Computed values

## SrZrTeO6 [P312]
r²SCAN results
electron polaron level depth (E_CBM − ε_pol): 1.92 eV
electron self-trapping energy: 0.47 eV
depth of the self-trapped electron level on Zr: 0.00 eV

## CoP₂O₆ [C2/c]
r2SCAN+U+rVV10 results
heat of formation: -2.20 eV/atom

## barium indium osmium oxide Ba₂InOsO₆ [Fm-3m]
HSE results
computed minimum direct band gap: 2.63 eV

## magnesium gallium telluride Mg₂Ga₂Te₅ [P-3m1], (0001) facet
RPBE results
E_ad of H using RPBE: 1.45 eV

## Li-Pt compound LiPt₇ [Fm-3m]
DFT-LDA results
crystallographic density D_x: 19.97 g/cm3
decomposition energy ΔE_d (compound minus competing phases): -37 meV atom⁻¹
density of states at the Fermi energy: 1.07 per eV per atom

## MnZrO3 [R3c], ion: O, by: vacancy, directions: 3
a learned potential (on structures that it relaxed and DFT didn't) results
MLIP migration energy for three-dimensional vacancy-mediated O diffusion: 0.80 eV

## AgGaTe2 [I-42d]
derived from a search for surface states (r2SCAN) results
remark: may differ on a face or cut of like energy
surface band gap as a percentage of the bulk gap at the semi-local level: 100 %

## zirconium beryllium boride ZrBeB [P6₃/mmc]
r²SCAN results
bulk modulus K: 177 GPa

## lanthanum copper zinc oxide La₇Cu₁₆ZnO₃₂ [P1]
HSE results
computed band-gap energy: 1.57 eV

## Mg2Cd2TeSe3 [C2], Ag on Cd's site
the study of a defect (r2SCAN+rVV10, against HSE06's band edges, with one trapped carrier's self-interaction removed) results
defect formation energy for a midgap Fermi level, minimized over the allowed atomic chemical potentials: 0.75 eV
E_form (lowest-energy defect site, midgap E_F, growth conditions favouring the defect): 0.75 eV

## ordered ZnTe₀.₂₅Se₀.₇₅ [Pmm2]
HSE results
computed band-gap energy: 2.03 eV

## tetragonal TlInTe2 [I4/mcm]
r2SCAN+rVV10 results
crystallographic density D_x: 7.23 g/cm3
decomposition energy ΔE_d (compound minus competing phases): -78 meV atom⁻¹
cohesive energy (E_coh): 2.96 eV/atom

## LaSnO [P4/nmm]
r²SCAN results
heat of formation: -2.37 eV/atom

## strontium calcium oxide SrCa₂O₃ [P-3m1], Siᵢ center
the study of a defect (r2SCAN, against HSE06's band edges) results
defect formation energy for a midgap Fermi level, minimized over the allowed atomic chemical potentials: 1.89 eV
interstitial formation energy at mid-gap (elemental reference): 1.41 eV

## LuMg₄Al₃Cr₄S₁₆(101) slab [P2/m]
r²SCAN results
surface formation energy: 1.06 J m⁻²

## potassium chromium oxide KCrO₂ [P6₃/mmc]
r²SCAN results
largest atomic magnetic moment: 2.44 μB
μ_0M: 0.00 T
E(lowest non-FM order) − E(FM): -12 meV per magnetic atom

## ordered Hf₀.₅Zr₀.₅Ru [Fm-3m]
r²SCAN results
heat of formation: -0.79 eV/atom

## manganese iron silicide Mn₄FeSi₃ [P-31m], double counting: fixed, kelvin: 600
r2SCAN+DMFT at 600 K with a fixed double counting results
relative DMFT spectral weight of the magnetic ions at the poorer gap edge (taken as 0 for no gap or a gap set by a wide band): 0.00 %

## tetrataenite (FeNi)
r²SCAN results
elongation of the equilibrium crystal habit: 1.03
flatness of the crystal's equilibrium form: 1
percentage of total facet area from the dominant form in the equilibrium morphology: 40 %
average surface energy γ_avg of the Wulff particle: 2.494 J m⁻²
formation energy of a 5 nm nanoparticle: 0.112 eV/atom
sphericity Ψ of the equilibrium particle shape: 0.96

## Hf2AgN [P63/mmc], elements: metals
r²SCAN results
lowest antisite pair formation energy: 2.81 eV

## bismuth copper manganese oxide Bi₇Cu₁₆MnO₃₂ [C2]
r2SCAN+U results
bulk modulus K: 140 GPa

## rubidium tin oxide Rb₂Sn₂O₃ [R-3m]
r2SCAN+rVV10 results
lowest antisite pair formation energy: 1.27 eV

## Rb₃PdNb₄(PO₄)₈ [P1]
HSE results
crystallographic density D_x: 3.14 g/cm3
decomposition energy ΔE_d (compound minus competing phases): 19 meV atom⁻¹

## Fe8Ni [C2/m]
r²SCAN results
heat of formation: -0.04 eV/atom